Calculated properties

formula & symmetry & method & result \\
\hline
monoclinic V-Ni-Ir compound V6NiIr5 & P2/m & r2SCAN & formation energy from the elements -0.50 eV per atom \\
rhombohedral lanthanum zinc rhodium oxide La2ZnRhO6 & R-3 & r2SCAN & R(450 nm) 21 %; R(550 nm) 21 %; R(633 nm) 20 %; R(650 nm) 20 % \\